crystal & theory & remark & Φ$_{Bn}$ [eV] & Φ$_{Bp}$ [eV] \\
\hline
P63/mmc Ta4AlC3(0001) on F-43m GaSb(110) & r2SCAN+rVV10 with HSE06 band edges & this method failed a lab check: a barrier's change between two metals on one substrate & 0.298 & 0.316 \\
Ti$_{3}$O (0001) on top of CsBr (100) & r2SCAN+rVV10 with HSE06 band edges & this method failed a lab check: a barrier's change between two metals on one substrate & 1.32 & 4.25 \\